Sc on Hf's site next to interstitial Cu in monoclinic HfO2 (P21/c) (in its lowest form at each charge) was studied in DD-r²SCAN (remark: not checked against measurements), where its lowest eigenvalue of the elastic dipole tensor in charge state +2, with the Fermi level at the VBM (positive for lattice expansion) equals 1.2 eV, its middle principal elastic dipole moment at charge +2, Fermi level at VBM (sign convention: positive expands the crystal) equals 7.1 eV and its P_max(q = +2, EF = E_VBM), largest eigenvalue of the elastic dipole tensor (positive = expansion) equals 12.0 eV. The point defect S_Ni in Ni (Fm-3m) was studied in GGA-PBEsol (remark: the same calculation in RPBE missed its lab check), where its lowest principal value of the force dipole tensor (positive when it dilates the crystal) equals 1.3 eV, its median of the three elastic dipole tensor eigenvalues (positive when the crystal tends to expand) equals 1.3 eV and its highest principal component of the elastic dipole tensor, P_max (positive for expansion of the host) equals 1.8 eV. The point defect Sn_i in cubic BAs (F-43m) (at the lowest point of the migration energy curve) was studied in HSE (remark: not checked against measurements), where its minimum principal component of the elastic dipole tensor for q = 0 (positive = expansive) equals 22.9 eV, its middle principal value of the elastic dipole tensor Pij at q = 0 (positive = expands the crystal) equals 32.1 eV and its largest principal value of the elastic dipole tensor in charge state 0 (positive for lattice expansion) equals 50.2 eV. Hf_Si–P_Si in β-Si3N4 (lowest-energy configuration for each charge state) was studied in DD-r²SCAN (remark: not checked against measurements), where its lowest eigenvalue of the elastic dipole tensor in charge state +1, with the Fermi level at the VBM (positive for lattice expansion) equals 7.1 eV, its middle principal elastic dipole moment at charge +1, Fermi level at VBM (sign convention: positive expands the crystal) equals 16.9 eV and its P_max(q = +1, EF = E_VBM), largest eigenvalue of the elastic dipole tensor (positive = expansion) equals 20.3 eV. Within HSE, Hf_Si–F_i in alpha-quartz SiO2 (lowest-energy configuration for each charge state) (remark: not checked against measurements) is found to have a lowest eigenvalue of the elastic dipole tensor in charge state -1, with the Fermi level at the VBM (positive for lattice expansion) of 4.2 eV, a middle principal elastic dipole moment at charge -1, Fermi level at VBM (sign convention: positive expands the crystal) of 7.4 eV and a P_max(q = -1, EF = E_VBM), largest eigenvalue of the elastic dipole tensor (positive = expansion) of 16.9 eV. Hf on Al's site next to Si on Al's site in θ-Al2O3 (C2/m) (in its lowest form at each charge) was studied in HSE (remark: not checked against measurements), where its lowest eigenvalue of the elastic dipole tensor in charge state -2, with the Fermi level at the VBM (positive for lattice expansion) equals 13.9 eV, its middle principal elastic dipole moment at charge -2, Fermi level at VBM (sign convention: positive expands the crystal) equals 16.6 eV and its P_max(q = -2, EF = E_VBM), largest eigenvalue of the elastic dipole tensor (positive = expansion) equals 32.8 eV. Ta_Zr–Y_Zr in m-ZrO2 (lowest-energy configuration for each charge state) was studied in r²SCAN (remark: not checked against measurements), where its minimum principal component of the elastic dipole tensor for q = 0 (positive = expansive) equals 0.2 eV, its middle principal value of the elastic dipole tensor Pij at q = 0 (positive = expands the crystal) equals 2.3 eV and its largest principal value of the elastic dipole tensor in charge state 0 (positive for lattice expansion) equals 5.1 eV. Within DD-r²SCAN, B_Be–F_O in bromellite (BeO) (lowest-energy configuration for each charge state) (remark: not checked against measurements) is found to have a lowest eigenvalue of the elastic dipole tensor in charge state -1, with the Fermi level at the VBM (positive for lattice expansion) of 4.1 eV, a middle principal elastic dipole moment at charge -1, Fermi level at VBM (sign convention: positive expands the crystal) of 18.6 eV and a P_max(q = -1, EF = E_VBM), largest eigenvalue of the elastic dipole tensor (positive = expansion) of 24.2 eV. Within HSE, Sc_Mg–v_O in rock salt MgO (lowest-energy configuration for each charge state) (remark: the supercell may bias an open shell's anisotropy; not checked against measurements) is found to have a minimum principal component of the elastic dipole tensor for q = 0 (positive = expansive) of 6.5 eV, a middle principal value of the elastic dipole tensor Pij at q = 0 (positive = expands the crystal) of 7.0 eV and a largest principal value of the elastic dipole tensor in charge state 0 (positive for lattice expansion) of 10.5 eV. Within HSE, S on Si's site next to interstitial Ni in diamond cubic Si (Fd-3m) (in its lowest form at each charge) is found to have a lowest eigenvalue of the elastic dipole tensor in charge state +2, with the Fermi level at the VBM (positive for lattice expansion) of 1.8 eV, a middle principal elastic dipole moment at charge +2, Fermi level at VBM (sign convention: positive expands the crystal) of 3.8 eV and a P_max(q = +2, EF = E_VBM), largest eigenvalue of the elastic dipole tensor (positive = expansion) of 7.0 eV. Within DD-r²SCAN, C_Si–N_C in 4H-SiC (lowest-energy configuration for each charge state) (remark: not checked against measurements) is found to have a minimum principal component of the elastic dipole tensor for q = 0 (positive = expansive) of -19.4 eV, a middle principal value of the elastic dipole tensor Pij at q = 0 (positive = expands the crystal) of -17.4 eV and a largest principal value of the elastic dipole tensor in charge state 0 (positive for lattice expansion) of 4.6 eV. Within r²SCAN, Ga_Ge–N_Ge in Ge-I (lowest-energy configuration for each charge state) is found to have a lowest eigenvalue of the elastic dipole tensor in charge state -2, with the Fermi level at the VBM (positive for lattice expansion) of -13.9 eV, a middle principal elastic dipole moment at charge -2, Fermi level at VBM (sign convention: positive expands the crystal) of -13.6 eV and a P_max(q = -2, EF = E_VBM), largest eigenvalue of the elastic dipole tensor (positive = expansion) of 4.8 eV.